Calculated properties

## orthorhombic CuPd₂Cr in Fmmm
r²SCAN results
volume: 14.0 A^3/atom

## tetragonal Al₂Rh₂Co in I4/mmm
PBEsol results
calculated Eg: 0.00 eV

## monoclinic Al₉NbTi₂ in C2/m, +3% biaxial strain parallel to (001), zero out-of-plane strain
r²SCAN results
electronic DOS in a window of about ±0.4 eV centered on the Fermi energy: 0.343 states/eV per atom
ΔE vs. the undeformed cell: 24.20 meV atom⁻¹
half-trace of the in-plane stress tensor (compression negative): 7.851 GPa

## BeZn2SeTe2 in P3m1
LMBJ results
effective mass of electrons: 0.22 m₀